Computed values

ordered W0.5Mo0.5Te2 in P-6m2, +1% biaxial strain parallel to (0001) by rev-vdW-DF2 → electron effective mass 0.48 m0